Computed values

Within r2SCAN, InSb (F-43m) with Zn on 3.12% of the In sites (4.5×10²⁰ cm⁻³) (periodic array of neutral dopants, at the undoped r2SCAN+rVV10 lattice, site symmetry -43m) (remark: not checked against measurements) is found to have a mean bond distance between the zinc atom and its first neighbours of 2.652 angstrom, a displacement of the Zn atom from its ideal lattice site of 0.00 angstrom and a ⟨dNN⟩ of the replaced atom in the pure host of 2.824 angstrom.